| crystal | case | theory | remark | minimum formation energy among the sites for charge +2 [eV] | minimum formation energy among the sites for charge 0 [eV] |
|---|---|---|---|---|---|
| a-InGaZnO4 containing one V_O (cooling rate = 270 K/ps) | 168-atom supercell, sample 6, EF at the CBM, referenced to ½O2 | HISS | a learned potential made the glass; not checked against measurements | 2.82 | 2.57 |